First-principles data

According to PET-OMat-S (machine-learned potential), a neutral copper monovacancy (V_Cu) in spinel Cr2CuSe4 (28-atom cell, μ_i = μ_i(pure element)) has an E_f of 0.8 eV.
According to DFT-PBE, InGa2Sb2Bi (11-20) (P3m1) (8.9 Å thick) has an electron affinity χ of 3.7 eV.
According to vdW-DF, Ge substituting for Al in In2AlGaSSe3 (P3m1) (1 in 4) (remark: doubtful: the moment doesn't fit the electron count, so bands are partly filled on this k-mesh) has a net μ_spin per cell of 0.556 Bohr magnetons and a largest on-site spin moment of 0.150 Bohr magnetons.
At the DFT (LDA) level, BiSbSTe2 (C2/m) shows an electron effective mass m* of 0.15 m0.
At the DFT-PBE level, Hf2Si3GeN8 (Cm) shows a directionally averaged hole effective mass (harmonic mean) of 0.965 m0.
According to DFT-PBE, indium on the vanadium site (In_V) in VMn (Pm-3m) (1/16 substitution) has a DOS within ~0.4 eV of E_F of 0.554 states/eV per atom.
According to PET-OMat-S (machine-learned potential), AlAuLaMg (F-43m) has a v_L (polycrystal) of 3.368 km/s, a polycrystalline transverse sound velocity of 1.405 km/s and a Debye temperature derived from elastic moduli of 166.1 K.
According to PW91, HfOS (P2_13) has a computed band gap of 2.8 eV.
At the HSE06@PBE level, GeSi3 (Cmcm) shows a computed largest gap near E_F of 1.026 eV and a computed E_LUMO − E_HOMO of 1.026 eV.
At the r2SCAN+D3(BJ) level, a neutral vacancy (V_Se) in Se (P3_121) (27-atom cell, μ_i = μ_i(pure element)) (remark: doubtful: it relaxed to a cell whose proportions differ from the given one's by over 8%) shows an E_f of 1.4 eV.
At the PBE+D3(BJ) level, neutral zinc on the mercury site (Zn_Hg) (site 3 of 3) in ZnHg3MgTe5 (Imm2) (30-atom cell, μ_i = μ_i(pure element)) (remark: doubtful: it includes the strain energy of another functional's geometry) shows an E_f of -0.6 eV.
At the SevenNet-l3i5 (machine-learned potential) level, Y4As2S3 (P-6m2) shows a VRH shear modulus G of 23.15 GPa, a Hill-averaged Young's modulus of 62.45 GPa, a C11 of 102.7 GPa, a C12 of 66.62 GPa, a C13 of 40.31 GPa and a C33 of 119.9 GPa.
At the DFT-HSE06 level, NbTaScYO8 (P2) (remark: doubtful: it includes the strain energy of another functional's geometry) shows an enthalpy of mixing ΔH_mix from the P2 end members YScTa2O8 and YScNb2O8 of -1.347 meV/atom.
At the DFT-PBEsol level, B11 CuTi (110) (8.8 Å thick) shows a computed band gap of 0.0 eV.
According to DFT-PBEsol, niobium on the tungsten site (Nb_W) in MgZn2-type Ni3W2Si (25% Nb-doped) has a DOS within ~0.4 eV of E_F of 1.029 states/eV per atom.
According to PBEsol+D3(BJ), an ultrathin sheet of GeSSe (P3m1) (layer number N = 1) (remark: doubtful: it includes the strain energy of another functional's geometry) has a heat of formation of -0.1 eV per atom.